Calculated properties

## noncrystalline SiO2 surface with 4.1 OH per 100 Å², etch step (*O)Si(OH)3 + H2O(g) + NH3(g) → *OH + NH3(g) + Si(OH)4(g) (H2O breaking the last Si-O back bond, with NH3 as the proton's relay; once the site has reacted with 2 H2O), initial coordination shell of the reacting Si: 4 O at 1.60, 1.61, 1.63 and 1.64 Å, scissile bond 1.63 Å, supercell area 1.45 nm²
HSE06-D3(BJ)//r2SCAN+rVV10 with a ωB97M-V cluster correction results
remark: r2SCAN+rVV10 missed its lab check on barriers; a higher saddle may lie on the way; one patch of a glass that a learned potential made; one site of one small amorphous model; the reference surface relaxed to a lower form; the surface is metastable, as it has a lower form
activation barrier (from the adsorbed state): 1.24 eV
transition-state energy (relative to the separated reactants): -0.12 eV
reverse barrier (from an intermediate): 0.98 eV
overall barrier (largest rise from any state to a later one, desorption included): 2.29 eV

## ZrF4(-111) in the β phase, reaction Zr(NMe2)2* + 2 F* → Zr vacancy + ZrF2(NMe2)2(g) at a top Zr atom (originally bonded to 6 F), surface unit cell of 1.80 nm²
RPBE//r2SCAN+rVV10 results
remark: not checked against measurements; a state may be metastable
desorption energy of the etch product: -0.06 eV

## a regular Si-O bond near the interface of HfO2 on Si(001), 0.4 Å into the Si from interface 1, the upper (001) face of Si against HfO2, total charge 0, reaction: Si-O + H2O → Si-OH + H-O
r2SCAN+rVV10 results
remark: one path at one site in one model; the bonds that change differ from those named; not checked against measurements
energy of the initial state relative to the neutral site alone and H2O in the gas: -0.23 eV
energy of the transition state relative to the neutral site alone and H2O in the gas: 1.26 eV
energy of the final state relative to the neutral site alone and H2O in the gas: 0.49 eV

## reaction Mo(PhEt)2* → Mo(cyclo[C(CHCH3)CHCHCHCHCH])(PhEt)* + H* on Mo(110) precovered with 4.6 H per nm², 1.75 nm² cell, PhEt: ethylbenzene
harmonic transition-state theory on RPBE//rev-vdW-DF2 results
remark: may be too fast, as any rise to the separated fragments isn't counted; the reactant is unbound in this method, so this means little
log10 of the forward rate constant in s⁻¹ (200 °C): 9.2
log10 of the forward rate constant in s⁻¹ (300 °C): 9.9
log10 of the forward rate constant in s⁻¹ (400 °C): 10.5

## hexagonal Re in P63/mmc, freestanding 2.95 nm (10-11) film, conduction along [1-210] at 300 K, 28 layers of atoms, each face ending in Re and cut 0.35 Å above the layer beneath
DFT (r2SCAN) results
remark: not checked against measurements
ballistic conductance per width: 35.4 G₀/nm
ballistic conductance per cross-sectional area: 0.930 ×10¹⁵ S/m²
ratio to the bulk's ballistic conductance per area: 0.837
ratio to the bulk's conductivity (at the same constant relaxation time): 0.614

## 4H-SiC(0001), with one H on each top Si atom, after replacing 3.1 H per nm² by Cl, 0.98 nm² cell
rev-vdW-DF2//r2SCAN+rVV10 results
remark: on the hexagonally stacked one of this polytype's two terraces; r2SCAN+rVV10 missed its lab check on level shifts
shift of the vacuum level from the unmodified surface (against the potential deep in the slab): 0.39 eV

## (10-10)-oriented β-phase Si3N4, starting from a bare surface, with 9.1 adsorbed H per square nanometer, reaction H(g) → H(surface), surface unit cell of 1.32 nm²
HSE06//r2SCAN+rVV10 results
remark: not checked against measurements; a rebuilt layer, which a real surface needn't reach
mean reaction energy (from zero up to this coverage): -3.85 eV

## bare m-HfO2(-111), reaction CCTBA → CO* + C11H10Co2O5* (dissociative adsorption), surface cell area 1.31 nm²
HSE06-D3(BJ)//r2SCAN+rVV10 results
remark: r2SCAN+rVV10 missed its lab check on barriers; a higher saddle may lie on the way; a lower path may exist; a more strongly bound state lies off this path
activation barrier (from the adsorbed state): 2.08 eV
overall barrier (largest rise from any state to a later one): 2.08 eV

## aqueous-phase reaction of OH⁻ and N(CH3)4⁺ with the silicon cluster model SiH(OH)2-SiH3 that breaks the Si–Si bond, 3 extra explicit H2O, [preassociated etchant] = 1 M, associative mechanism
LC-ωPBE-D3(BJ)/SMD//B3LYP-D4 results
remark: this method missed its lab check
Gibbs energy of the reactant complex relative to the separated reactants (25 °C): -20.7 kJ/mol
Gibbs energy of the first intermediate relative to the separated reactants (adduct, 25 °C): 5.7 kJ/mol
Gibbs energy of the second transition state relative to the separated reactants (Si-Si breaks, 25 °C): 25.1 kJ/mol
Gibbs energy of the second intermediate relative to the separated reactants (with the bond broken and a new group on the center, 25 °C): -13.5 kJ/mol
Gibbs energy of the third transition state relative to the separated reactants (H transfer, 25 °C): -11.0 kJ/mol
Gibbs energy of the product complex relative to the separated reactants (25 °C): -116.7 kJ/mol

## bixbyite In2O3(111) fluorinated to 3.4 bridge-bonded F atoms nm⁻², F atom (in F5Mo; bonded to Mo; one of 3 alike) of reacted MoF6 (split into F5MoO (with O from the slab, on In) and F (on In)), 0.56 nm⁻² coverage
r2SCAN on r2SCAN+rVV10 geometries results
remark: other products may be lower
Bader charge of F (ground state): -0.55 e
range of the initial-state F 1s shifts over the like atoms (highest less lowest): 0.27 eV

## SiHCl3 adsorbed on Si-terminated C54-TiSi2(111) precovered with 3.9 (Cp) per nm², 1.82 nm² surface supercell
r2SCAN+rVV10//rev-vdW-DF2 results
remark: the same calculation in rev-vdW-DF2 missed its lab check on clean surfaces; the layer has a lower arrangement that the search missed
adsorption energy (negative if bound): -0.40 eV

## Zr(N(CH3)2)3Cp adsorbed on Al-terminated D023-ZrAl3(110)
rev-vdW-DF2 results
zero-point energy change on adsorption: 0.09 eV
net Bader charge on the adsorbate: -0.47 e
work function change on adsorption (one adsorbate per 2.45 nm²): -0.92 eV
highest harmonic wavenumber of the adsorbate: 3160 cm-1

## Cu in Fm-3m, solute Ge on the (100) surface, unreconstructed, with the step along [011], on the vicinal (9 -1 1) surface with terraces 11.4 Å wide, one Ge per 7.6 Å of step, with Ge in place of a top-layer Cu atom at the step's foot
DFT (PBEsol) results
remark: converged only to about 0.04 eV
change in the work function from the clean surface's: 0.02 eV

## monoclinic ZrO2 in P21/c, interstitial C atom (C_i), total spin moment of 1 μB in the +3 charge state and 0 μB in the +2 charge state, with a metastable structure in the +3 charge state
DFT (r2SCAN) results
remark: one charge is never the lowest (negative U); such values missed their lab check
effective phonon energy (charge +3, along the +3/+2 configuration coordinate): 39 meV
relaxation energy (charge +2, from the geometry of charge +3): 1.41 eV
Huang Rhys factor (charge +2, from the geometry of charge +3): 27
effective phonon energy (charge +2, along the +3/+2 configuration coordinate): 48 meV
emission width at 0 K (electron capture at charge +3): 0.66 eV

## elementary step Ti(C6H6)2* → Ti(C6H6)* + C6H6* on Ti5Si3(0001) with mixed Si/Ti termination
optB88-vdW//rev-vdW-DF2 results
remark: the same calculation in rev-vdW-DF2 missed its lab check
activation barrier from the adsorbed reactant: 0.72 eV
energy of the transition state relative to the gas-phase reactant: -1.80 eV

## clean wurtzite ZnO(10-10), surface Zn atom (bonded to 3 O, and to O of the adsorbate; level with the adsorbate-free surface's top heavy atom; Zn-O 1.93 to 2.07 Å, Zn-adsorbate O 1.94 Å) beside reacted HCOOH (split into CHO2 (on Zn) and H (on O)), 0.75 nm⁻² coverage
r2SCAN ΔSCF on r2SCAN+rVV10 geometries results
remark: its calibration, in a metal, may not carry over; other products may be lower
core-level Zn 2p3/2 binding energy (from the vacuum level of the adsorbate-free surface, calibrated to one measured line): 1026.75 eV

## amorphous In-Ga oxide (In:Ga = 1:2), O atom (bonded to 2 In and 2 Ga; 3.88 Å from the defect) at an O vacancy holding one H (charge +1; as H on metal; the missing O was bonded to 3 In and 1 Ga; nearest metals Ga at 1.9 Å, In at 2.1 Å, In at 2.3 Å, In at 2.7 Å and In at 3.6 Å)
LAK on r2SCAN geometries results
remark: such values missed their lab check; a learned potential made the glass; the sign means little, as η is near 1
quadrupole coupling C_Q of ¹⁷O: 2.84 MHz

## Si-I, Ge on a lattice site complexed with Te on a lattice site (GeSi–TeSi), charge +1, spin 1/2, about C3v symmetry, nucleus: Si with 3 Si at 2.33 to 2.34 Å and 1 Te at 2.64 Å, 4.39 Å from the atom with the most spin, mean of 3 alike
r2SCAN on HSE06 geometries results
remark: probably depends on the cell's size; sensitive to the k-mesh
net spin on the atom (in its Voronoi cell): 0.085 electrons

## surface-fluorinated α-Al2O3(0001), 10.2 F nm⁻², reaction Al* + 3 F* + 2 NMe3(g) → Al vacancy + AlF3(NMe3)2(g) at a top Al atom (originally bonded to 3 F and 3 O), 1.37 nm² cell of a rebuilt version of the surface
HSE06-D3(BJ)//r2SCAN+rVV10 results
remark: not checked against measurements; the surface has many rebuilt forms, and lower ones may exist
overall reaction energy per atom removed: 1.63 eV

## cubic Rh in Fm-3m, molybdenum atoms randomly occupying rhodium lattice sites, c = 2.9/100 per lattice site, no phonons, direction-averaged
r2SCAN + Kubo-Greenwood on PBEsol geometries results
residual resistivity: 6.3 μΩ cm
residual resistivity per defect concentration: 2.2 μΩ cm per % of sites

## CH3CHCH* → CH3CCH* + H* on Ir(100)
harmonic transition-state theory on rev-vdW-DF2 results
remark: this method missed its lab check on barriers
log10 of the forward rate constant in s⁻¹ (200 °C): 13.0
log10 of the forward rate constant in s⁻¹ (300 °C): 13.1
log10 of the forward rate constant in s⁻¹ (400 °C): 13.1
log10 of the backward rate constant in s⁻¹ (300 °C, per site at unit coverages): 3.6

## rhombohedral Bi2Te3 in R-3m, W on Bi's site
DD-RSH-CAM results
remark: a charge may not be stable; this method missed its lab check
highest stable charge: 1 e
lowest stable charge: 0.00 e

## wurtzite GaN in P63mc, Li on Ga's site next to S on N's site, charge +1, spin 1, about Cs symmetry, nucleus: N with 4 Ga at 1.94 to 1.96 Å, 3.0 Å from the atom with the most spin, mean of 2 alike
hybrid DFT (HSE06) results
net p spin on the atom (in its PAW sphere): 0.032 electrons

## amorphous In-Zn oxide (In:Zn = 1:5), Zn atom (bonded to 4 O; to 5 O without the defect; 2.55 Å from the defect) at interstitial H (charge -1; as a hydroxyl; nearest metals Zn at 2.5 Å, Zn at 2.5 Å, Zn at 2.6 Å, Zn at 2.7 Å and In at 2.9 Å)
HSE06 on r2SCAN geometries results
remark: such values missed their lab check; a learned potential made the glass; it may ionize in a larger cell; metals trap two of the electrons, and in HSE06 such forms are almost never as stable as charge +1; includes a lasting rearrangement of the glass
quadrupole coupling C_Q of ⁶⁷Zn: 34.2 MHz

## reduction of [GeCl2(OH)2(H2O)] to [GeCl2(H2O)] in aqueous solution, taking up 2 H⁺ and 2 e⁻ and releasing 2 H2O
r2SCAN-D4/SMD//B3LYP-D4 with no outer waters results
remark: the same calculation in ωB97M-V/SMD missed its lab check; the method's mean absolute error on like measurements is 0.26 V
standard reduction potential vs SHE: -0.09 V

## MgAl2O4 spinel in Fd-3m, interstitial Ta atom (Ta_i)
G₀W₀@r2SCAN + r2SCAN relaxation energies results
remark: a lower state may be missing; spin-orbit coupling matters here, and is left out; less sure for a partly filled d or f shell; the host's gap may be too narrow; not converged with the cell's size; not checked against measurements
transition level above valence band (0/-1): 7.75 eV

## trigonal Ni2Al3 in P-3m1, Ir at the Ni position (IrNi)
RPBE on r2SCAN geometries results
remark: not checked against measurements
solution energy (against bulk Ir and bulk Ni): -0.46 eV

## V_Al near the Al2O3/Al0.25Ga0.75N(0001) interface, 3.4 Å inside Al0.25Ga0.75N from its Ga-polar (0001) interface with Al2O3 (interface 1), bonded to 4 N
hybrid DFT (HSE06) results
remark: one site in one model; the defect moves or rebonds away from this site; this method missed its lab check
isotropic N-14 hyperfine coupling of the atom with the most spin (charge state +2): 57.9 MHz

## reaction Al(hfac)I* → AlI* + hfac* on Al/Cu-terminated θ-CuAl2(101), hfac: hexafluoroacetylacetonate
RPBE//rev-vdW-DF2 results
remark: the surface itself rearranges
activation barrier from the adsorbed reactant: 1.27 eV

## amorphous Ga-Zn oxide (Ga:Zn = 2:1), metal atom (of those within 4 Å) whose 1s level changes most at interstitial H (charge +1)
r2SCAN ΔSCF results
remark: not checked against measurements; a learned potential made the glass; without the cell's charged background, about 0.2 eV higher per unit of positive charge; some sites include a lasting rearrangement of the glass
core-level Zn 2p binding-energy shift (relative to its element's mean in the defect-free film, lowest of 13 sites where that is Zn): -0.29 eV
core-level Zn 2p binding-energy shift (relative to its element's mean in the defect-free film, highest of 13 sites where that is Zn): 0.78 eV

## conversion of Ru(acac)2(CO)2* to co-adsorbed Ru(CH3C(O)CHC(CH2)O)(acac)(CO)2* and H* on Ru(10-15) covered beforehand with 5.9 CO per nm², 1.69 nm² cell, acac: acetylacetonate
r2SCAN+rVV10//rev-vdW-DF2 results
remark: the same calculation in rev-vdW-DF2 missed its lab check on clean surfaces' barriers
activation barrier from the adsorbed reactant: 0.71 eV

## gas-phase dissociation Ni(CO)(PMe3) → Ni(CO) + PMe3
CCSD(T)//ωB97X-D3(BJ) results
remark: not checked against measurements; some of this molecule's thresholds have a large triples correction
bond dissociation energy at 0 K: 2.05 eV